* tetragonal potassium niobate: DFT-r2SCAN cost of alternating chains (X) in r2SCAN 1.58 eV/Å², cost of alternating along a chain (X) in r2SCAN 43.4 eV/Å², least force constant against tilts in r2SCAN 1.38 eV/Å² for each anion that moves